First-principles data

compound, case, method, remark, "energy difference from the wurtzite phase, E − E_wurtzite [meV per formula unit]"
rock salt Zn0.67Mg0.33O with Ge on 2.08% of the cation sites and compensating vacancies on 2.08% of the cation sites, "stress-free, one quasi-random Zn30Mg16GeO48 cell", r²SCAN+rVV10, this method missed its lab check, -19.9
zinc blende Al0.67Sc0.33N with Mg on 2.08% of the cation sites and O on 2.08% of the anion sites, "stress-free, one quasi-random Al31Sc16MgN47O cell", DFT-PBEsol, not checked against measurements, 103.5
rock salt GaN with Lu on 4.17% of the cation sites, "stress-free, one quasi-random Ga46Lu2N48 cell", DFT (LDA), the same calculation in r2SCAN+rVV10 missed its lab check, 803.4
"Sc-doped AlN in the planar-constrained layered hexagonal phase (25% cation substitution, dopants sequentially filling neighboring (0001) planes)", "no external stress, supercell composition Al36Sc12N48", DFT (LDA), not checked against measurements, 84.8
B3-type Al0.83Sc0.17N with La at 4.17% cation-site occupancy, "zero stress, one Al38Sc8La2N48 special quasirandom structure (SQS)", DFT-PBEsol, not checked against measurements, 72.7
"cubic rocksalt (B1) GaN with magnesium and niobium substituting 8.33% and 4.17% of the cations, respectively", "zero stress, one Ga42Mg4Nb2N48 special quasirandom structure (SQS)", DFT-PBEsol, the same calculation in r2SCAN+rVV10 missed its lab check, 684.2
rs-Al0.67Sc0.33N doped with 6.25 cat.% Mg and compensated by V_N on 2.08% of the N sites, "zero stress, one Al29Sc16Mg3N47 special quasirandom structure (SQS)", DFT-PBEsol, the same calculation in r2SCAN+rVV10 missed its lab check, -8.7
rock salt AlN with Lu on 50% of the cation sites, "stress-free, one quasi-random Al24Lu24N48 cell", HSE06 on r²SCAN+rVV10 geometries, the same calculation in r2SCAN+rVV10 missed its lab check, 182.6